CeCmV2O8 in No. 119 was studied in HSE06 hybrid DFT, where its computed bandgap equals 1.86 eV. Within HSE06 hybrid DFT, CrNiSe4 in No. 12 is found to have a computed bandgap of 0.00 eV. Within HSE06 hybrid DFT, Na2Y2O(BO3)2 in P21/c is found to have a computed bandgap of 6.19 eV. NbTaC in No. 12 was studied in r2SCAN meta-GGA, where its computed bandgap equals 0.00 eV. SnAu2Pd4 in No. 1 was studied in r2SCAN meta-GGA, where its computed bandgap equals 0.00 eV. Within r2SCAN meta-GGA, AgPt6Cr in No. 123 is found to have a computed bandgap of 0.00 eV. MgAs4 in No. 14 was studied in HSE06 hybrid DFT, where its computed bandgap equals 0.67 eV. Within HSE06 hybrid DFT, SnPbMg2Li4 in No. 115 is found to have a computed bandgap of 0.00 eV. Ag4SiTe5 in I4 was studied in HSE06 hybrid DFT, where its computed bandgap equals 0.00 eV. Within HSE06 hybrid DFT, MgBa3GeN4 in No. 52 is found to have a computed bandgap of 2.38 eV. Within r2SCAN meta-GGA, K2Ga2O9P2 in No. 2 is found to have a computed bandgap of 4.73 eV. Within r2SCAN meta-GGA, Pt3Pd2Mn3 in No. 65 is found to have a computed bandgap of 0.00 eV. Within HSE06 hybrid DFT, MgBa2H6 in No. 164 is found to have a computed bandgap of 3.88 eV. CaAgRb2Cl6 in No. 123 was studied in r2SCAN+rVV10, where its computed bandgap equals 0.00 eV. Within HSE06 hybrid DFT, PaCs2I5Br in No. 107 is found to have a computed bandgap of 3.24 eV. Within r2SCAN+U, RhCo5O8 in No. 166 is found to have a computed bandgap of 1.65 eV.